{"compound": "(100) β-GaLiO₂ surface", "system": "5.4 Å thick film", "method": "PW91", "remark": "doubtful: it includes the strain energy of another functional's geometry", "surface energy σ [J m⁻²]": 1.09}
{"compound": "ZrTaIr2Si2", "space_group": "Pmn21", "system": "(100) surface, 3.9 Å film", "method": "PET-OMat-S (machine-learned potential)", "surface energy σ [J m⁻²]": 2.24}
{"compound": "(11-20) wurtzite BN surface", "system": "5.1 Å thick film", "method": "CHGNet 0.3.0 (machine-learned potential)", "surface energy σ [J m⁻²]": 1.26}
{"compound": "(110) tetragonal ordered Cd₀.₅Zn₀.₅Te surface", "space_group": "I-42d", "system": "8.9 Å thick film", "method": "PBE+D4", "remark": "doubtful: it includes the strain energy of another functional's geometry", "surface energy σ [J m⁻²]": 0.42}
{"compound": "(100) tetragonal Cu₂ScPS₂ surface", "space_group": "I4/mmm", "system": "3.7 Å thick film", "method": "DFT-PBEsol", "surface energy σ [J m⁻²]": 0.81}
{"compound": "(010) orthorhombic GaIn₂AsSb₂ surface", "space_group": "Imm2", "system": "20.2 Å thick film", "method": "DFT-PBEsol", "remark": "doubtful: it includes the strain energy of another functional's geometry", "surface energy σ [J m⁻²]": 0.47}
{"compound": "Cu3Al2", "space_group": "C2/m", "system": "(100) surface, 10.6 Å film", "method": "DFT-PBE", "remark": "doubtful: it includes the strain energy of another functional's geometry", "surface energy σ [J m⁻²]": 1.43}
{"compound": "(11-20) trigonal AlZnSrSi₂ surface", "space_group": "P3m1", "system": "8.3 Å thick film", "method": "PBE+D4", "surface energy σ [J m⁻²]": 0.98}
{"compound": "(010) monoclinic SnCu₂Ag surface", "space_group": "P2₁/m", "system": "4.3 Å thick film", "method": "DFT (LDA)", "surface energy σ [J m⁻²]": 1.08}
{"compound": "(0001) chi-Co₃W surface", "system": "6.1 Å thick film", "method": "PET-OMat-S (machine-learned potential)", "surface energy σ [J m⁻²]": 2.67}
{"compound": "PbCdS2", "space_group": "R-3m", "system": "(10-10) surface, 6.9 Å film", "method": "PBE+D3(BJ)", "remark": "doubtful: it includes the strain energy of another functional's geometry", "surface energy σ [J m⁻²]": 0.70}
{"compound": "thortveitite (Sc₂Si₂O₇)", "system": "(110) surface, 5.1 Å thick film", "method": "DFT (LDA)", "remark": "doubtful: it includes the strain energy of another functional's geometry", "surface energy σ [J m⁻²]": 1.27}